Calculated properties

Crystal	Space group	Method	Remark	Result
orthorhombic AlPb2NbO6	Amm2	MACE-MPA-0 (machine-learned potential)	-	wavenumber of the lowest-lying optical phonon at the Brillouin zone centre (negative if imaginary) 38.49 cm^-1
ZrPt3Ge2Si2	Pm	MACE-MPA-0 (machine-learned potential)	-	wavenumber of the lowest-lying optical phonon at the Brillouin zone centre (negative if imaginary) 50.48 cm^-1
orthorhombic WAu5	Cmmm	EAM (force field)	doubtful: it relaxed to a cell whose proportions differ from the given one's by over 8%	wavenumber of the lowest-lying optical phonon at the Brillouin zone centre (negative if imaginary) 67.68 cm^-1
NiCu6	R-3	PET-OMat-S (machine-learned potential)	-	wavenumber of the lowest-lying optical phonon at the Brillouin zone centre (negative if imaginary) 144.8 cm^-1
hexagonal RePt3	P63/mmc	HSE06 hybrid DFT	-	wavenumber of the lowest-lying optical phonon at the Brillouin zone centre (negative if imaginary) 70.79 cm^-1
monoclinic Pt4Rh2NiAl7	C2/m	DFT (PBEsol)	-	wavenumber of the lowest-lying optical phonon at the Brillouin zone centre (negative if imaginary) 70.89 cm^-1
orthorhombic MgHg3Se2Te2	Cmmm	MACE-MPA-0 (machine-learned potential)	-	wavenumber of the lowest-lying optical phonon at the Brillouin zone centre (negative if imaginary) -76.22 cm^-1
cubic Ba2GaTaO6	Fm-3m	DFT (PBEsol)	-	wavenumber of the lowest-lying optical phonon at the Brillouin zone centre (negative if imaginary) 126.1 cm^-1; average electronic part of the relative permittivity 4.889; directionally averaged long-wavelength refractive index 2.211; extraordinary minus ordinary refractive index 0.000
orthorhombic NbWRu2Rh2	Imm2	SevenNet-0 (machine-learned potential)	-	wavenumber of the lowest-lying optical phonon at the Brillouin zone centre (negative if imaginary) -82.20 cm^-1
hexagonal PtAu4In	P-6m2	MACE-MPA-0 (machine-learned potential)	-	wavenumber of the lowest-lying optical phonon at the Brillouin zone centre (negative if imaginary) -38.65 cm^-1
cubic TiTaMn4	F-43m	SevenNet-0 (machine-learned potential)	-	wavenumber of the lowest-lying optical phonon at the Brillouin zone centre (negative if imaginary) 75.56 cm^-1
tetragonal Ta3Cr2Rh	P4/mmm	SevenNet-l3i5 (machine-learned potential)	-	wavenumber of the lowest-lying optical phonon at the Brillouin zone centre (negative if imaginary) 60.11 cm^-1